DFT results

MS0 gives ZnSc₃C [No. 221] a density of states within about 0.4 eV of the Fermi energy of 0.847 states/eV per atom. optB86b-vdW predicts that InAlGa₄Ni₆ [No. 139] has a density of states within about 0.4 eV of the Fermi energy of 0.443 states/eV per atom. PBEsol predicts that CuAu-ordered GaAlAs2 [P-4m2] has an E_f of -0.4 eV atom⁻¹. PBEsol predicts that AlGaIn₂Sb₃As [No. 1] has an incompressibility of 50 GPa. PBEsol predicts that NiCuCa₂Ge₂ [No. 115] has an incompressibility of 66 GPa. r²SCAN gives Sc2GaCu3O6 [C2/m] a density ρ of 5.055 g/cm^3, a mean nearest-neighbour distance of 1.898 angstrom, an a of 5.446 angstrom, a lattice parameter b of 9.434 angstrom, a lattice parameter c of 5.993 angstrom and a conventional-cell β of 107.8 °. LDA predicts that Sr2HfS4 [I4/mmm] (remark: without LO-TO splitting) has an ω_max(Γ) of 419 cm^-1. r²SCAN gives GaGeIO6 [P312] (on the lattice of GaPbIO6) a softest optical mode frequency at q = 0 (negative if unstable) of -177.0 cm^-1, a one-third of the trace of the high-frequency dielectric tensor of 4.600 and an orientationally averaged refractive index in the long-wavelength limit of 2.145.